Computed values

Formula & Symmetry & System & Theory & Minimum Ti–Ti nearest-neighbor distance [Å] & Smallest separation between any titanium atom and its nearest rhodium neighbour [Å] & Minimum Rh–Rh nearest-neighbor distance [Å] \\
\hline
Rh & Fm$\bar{3}$m, cubic & random substitution of rhodium by titanium, 2.9 per 100 lattice sites & GGA-PBEsol & 2.86 & 2.57 & 2.61 \\